Calculated properties

- 3C-SiC, Cu at the Si position (Cu_Si), charge-neutral, N↑ − N↓ = 3: r²SCAN + T-matrix and Boltzmann transport (remark: this method missed its lab check; leaves out scattering by the defect's spin or reorientation; may not be converged in the phonon mesh) lattice contribution to the thermal conductivity at 300 K with 1 × 10¹⁷ defects per cm³ 503 W/(m K), lattice component of the thermal conductivity at 300 K with 1 × 10¹⁸ defects per cm³ 485 W/(m K), phononic thermal conductivity at 300 K with 1 × 10¹⁹ defects per cubic centimetre 406 W/(m K), κ_L at 300 K with 1 × 10²⁰ defects/cm³ 239 W/(m K), phonon thermal conductivity at 300 K and a defect density of 1 × 10²¹ cm⁻³ 107 W/(m K)
- SiCl4 adsorbate on W(110): optB88-vdW//rev-vdW-DF2 (remark: the same calculation in rev-vdW-DF2 missed its lab check) E_ad (negative = bound) -0.61 eV, reaction energy to form it from the gases HCl, SiH4 and H2 -3.87 eV
- the reaction CFO* → CF* + O* on Ir(211): harmonic transition-state theory on rev-vdW-DF2 (remark: this method missed its lab check on barriers) decadic logarithm of the forward rate coefficient in s⁻¹ at 200 °C -4.1, decadic logarithm of the forward rate coefficient in s⁻¹ at 300 °C -1.2, decadic logarithm of the forward rate coefficient in s⁻¹ at 400 °C 0.8, log10 of the backward rate constant in site⁻¹ s⁻¹ at 300 °C and unit coverages -1.8
- amorphous In-Zn oxide (In:Zn = 1:2), In atom (bonded to 5 O at 2.05 to 2.59 Å), defect-free, quenched sample 2: r²SCAN (remark: such values missed their lab check, which had only other elements; a learned potential made the glass) QCC C_Q for In-115 280 MHz, electric-field-gradient (EFG) asymmetry η 0.75
- (2×2)-O/Ru(0001) (0.25 ML, hcp hollow), Mo atom (in Cl3MoO; bonded to O and 3 Cl, and to O and Ru of the surface) of reacted MoOCl4 (split into Cl3MoO (on O and Ru) and Cl (on Ru)), θ = 0.99 nm⁻²: r²SCAN ΔSCF on r²SCAN+rVV10 geometries (remark: not checked against measurements; other products may be lower; less sure for a transition metal in a compound) Mo 3d5/2 binding energy shift vs. gaseous MoOCl4 (reference Mo bonded to O and 4 Cl) after adding the work function of the surface without the adsorbate -5.56 eV, initial-state part of the Mo 3d5/2 shift (relative to Mo bonded to O and 4 Cl in gaseous MoOCl4, after adding the adsorbate-free surface's work function) -2.24 eV, final-state (screening) part of the Mo 3d5/2 shift (relative to Mo bonded to O and 4 Cl in gaseous MoOCl4, after adding the adsorbate-free surface's work function) -3.32 eV
- amorphous HfO2 with 6.7 OH per nm², reaction C3H9Si* + H2O → C3H10OSi + H* at a full inhibitor layer of (dimethylamino)trimethylsilane (bound by SiMe3(NMe2) + H* → SiC3H9* + C2H7N; 2.5 per nm²), 1.19 nm² cell, gas at 10 Pa: transition-state theory on rev-vdW-DF2//r²SCAN+rVV10 (remark: r2SCAN+rVV10 missed its lab check on layers' densities and losses; a higher saddle may lie on the way; one patch of a glass that a learned potential made; with estimated vibrations) log10(k/s⁻¹) from the adsorbed state at 250 °C -3.0
- β-Si3N4(0001) with 6.0 OH/nm² and 6.0 NH/nm², reaction O-H* + HfCp2Cl2 → O-Hf(C5H5)2Cl* + HCl (HfCp2Cl2 = dichlorobis(cyclopentadienyl)hafnium), 1.50 nm² of surface per supercell: r²SCAN+rVV10 (remark: this method missed its lab check on barriers; the saddle may be that of another motion; the slab has a lower form) transition-state energy relative to the adsorbed state 0.84 eV, apparent activation energy relative to the separated reactants 0.06 eV
- TiC in Fm-3m, no. 225, Pt at the C position (Pt_C), chemical potentials bounded by the elemental phases or spontaneous vacancy formation, competing compounds not considered: optB86b-vdW on r²SCAN geometries (remark: not checked against measurements) E_sol(Pt), Ti-rich, μ_Pt = E_bulk(Pt) 3.88 eV, E_sol(Pt), C-rich, μ_Pt = E_bulk(Pt) 4.74 eV
- hydroxylated hexagonal La2O3(0001) (10.0 OH/nm²), surface O atom (bonded to 2 La, and to Hf of the adsorbate; 0.2 Å below the adsorbate-free surface's top heavy atom; one of 2 alike) beside the adsorbed product of the step O-H* + O-Hf(NMe2)3* → (O)2Hf(NMe2)2* + HNMe2 (earlier: Hf(NMe2)4 binds at O-H and loses NMe2 as HNMe2), θ = 0.83 nm⁻²: r²SCAN on r²SCAN+rVV10 geometries (remark: one of several forms of this termination; the surface is metastable, as it has a lower form; the product may have lower forms; a little less sure, as it converged slowly) Bader atomic charge q(O) in the core-hole final state, hole charge counted -0.80 e
- Al at the Σ11 STGB (boundary plane (113), tilt axis [1-10]) in fcc Rh, solute coverage 1.19 atoms/nm²: GGA-PBEsol (remark: the same calculation in r2SCAN missed its lab check) lowest segregation energy E_seg,min with respect to the most stable solute site in bulk Rh (negative if bound) -0.13 eV
- Sr2Pd2Al in Fdd2, r2SCAN structure, axes c < a < b: r²SCAN v_F (Fermi-surface average) 3.70 ×10⁵ m/s
- gas-phase ligand exchange Ir(EtCp)(chd) + Al(CH3)3 → Ir(CH3)(chd) + Al(EtCp)(CH3)2, chd: 1,3-cyclohexadiene: PBE0-D3(BJ)//ωB97X-D3(BJ) (remark: not checked against measurements) enthalpy of the singlet transition state for step 2 of 2 relative to the separated reactants at 298 K 76.4 kJ mol⁻¹
- amorphous In-Ga-Zn oxide (In:Ga:Zn = 1:3:2), O atom (bonded to 2 In and 1 Ga at 1.82 to 2.09 Å), defect-free, quenched sample 3: r²SCAN with semicore states (remark: such values missed their lab check; a learned potential made the glass) ¹⁷O quadrupolar coupling constant C_Q 4.29 MHz
- monoclinic Ga2O3, F–vacancy defect pair (F_O–V_Ga), charge: +1 e, spin: 3/2, sites: Ga (CN 4, avg. Ga–O 1.84 Å) and O (CN 3, avg. O–Ga 1.91 Å), point group: ~Cs: DD-PBE0 on HSE06 geometries (remark: the ground state is unsure) total net spin on fluorine atoms 0.00 electrons, total net spin on gallium atoms -0.05 electrons, total net spin on oxygen atoms 3.05 electrons
- Si(100)-(2×1), with one H on each dimer atom, ordered monolayer of the alkyne C20H38 (Si-H* + R-C≡CH → Si-CH=CHR*, R = octadecyl), 3.38 molecules per nm², 2 per cell: rev-vdW-DF2 number of gauche torsions along the tails, N_g 0 per cell, average number of bonds formed with the substrate 1 per molecule, bond length ⟨r(C_mol–Si_surf)⟩ 1.88 Å
- substitutional Ta at the Co site 4.3 Å below the Co/Si-terminated CoSi(100) surface: RPBE on rescaled rev-vdW-DF2 geometries (remark: the same calculation in rev-vdW-DF2 missed its lab check on pure metals; the clean slab may be magnetic) formation energy of substitutional Ta on the Co site, referenced to solid Ta and ferromagnetic solid Co 2.48 eV
- gaseous CF3Cl, name: chlorotrifluoromethane: ωB97M-V//ωB97X-D3(BJ) change in cation energy upon geometry optimization from the neutral structure -0.69 eV
- H_O (one H on an O site) in amorphous In-Ga-Zn oxide with In:Ga:Zn = 3:2:1, charge state +1, H bonded to Ga (1.62 Å) and In (2.40 Å), closest O 2.51 Å away from H: r²SCAN (remark: a learned potential made the glass; this method's wavenumbers just missed their lab check) harmonic ν_max of H 1611 1/cm, net atomic charge of H from Bader analysis -0.45 e
- α-cristobalite SiO2(101) surface with 4.9 single silanol groups per nm², N atom (in C6H17N2OZr; bonded to 2 C and Zr; one of 2 alike) of the adsorbed product of the step O-Zr(NEtMe)3* + H2O → O-Zr(NEtMe)2(OH)* + HNEtMe (earlier: Zr(NEtMe)4 binds at O-H and loses NEtMe as HNEtMe), θ = 0.61 nm⁻²: HSE06 ΔSCF on r²SCAN+rVV10 geometries (remark: its lab check passed, but had no case like this; the product may have lower forms) N 1s XPS binding energy referred to the vacuum level of the surface before adsorption and calibrated to a single measured peak 402.76 eV
- CH3OH* → CH2OH* + H* on Cp-precovered Mo(110) (2.3 Cp/nm²), slab area 1.75 × 10⁻¹⁴ cm² per cell: rev-vdW-DF2 (remark: not checked against measurements) reaction energy with each species adsorbed separately -0.50 eV
- antipolar orthorhombic (Pbca) HfO2 with Ti on 3.12% of the cation sites, stress-free, one quasi-random Hf31TiO64 cell: r²SCAN+rVV10 (remark: not checked against measurements) E − E_Pca2_1 -18.9 meV per formula unit
- NiCp(NO) adsorbed on Ni/Si-terminated NiSi(111): rev-vdW-DF2 (remark: this method missed its lab check) E_ad (negative = bound) -2.77 eV, formation energy referenced to solid Ni and gas-phase CH4, NH3, H2O and H2 6.42 eV
- Janus WSSe homobilayer with atomic sequence Se-W-S-S-W-Se and stacking sequence AbA BcB from bottom to top, stacking listed bottom to top, anions in uppercase, symmetric dual-gate doping, electronic temperature 300 K, fixed atomic positions: LDA (remark: not checked against measurements) proportion of carriers residing in layer 1 from the bottom for a total sheet hole density of 3×10¹³ cm⁻² 0.47, proportion of carriers residing in layer 2 from the bottom for a total sheet hole density of 3×10¹³ cm⁻² 0.53, proportion of carriers residing in layer 1 from the bottom for a total sheet hole density of 1×10¹³ cm⁻² 0.47, proportion of carriers residing in layer 2 from the bottom for a total sheet hole density of 1×10¹³ cm⁻² 0.53, proportion of carriers residing in layer 1 from the bottom for a total sheet hole density of 0.3×10¹³ cm⁻² 0.47, proportion of carriers residing in layer 2 from the bottom for a total sheet hole density of 0.3×10¹³ cm⁻² 0.53
- ion-pair process e⁻ + Ni(CO)2(N2) → [Ni(CO)2]⁻ + [N2]⁺ + e⁻ (gas phase): ωB97M-V//ωB97X-D3(BJ) (remark: not checked against measurements; the double hybrid and the other functionals disagree) thermodynamic threshold energy at 0 K 16.00 eV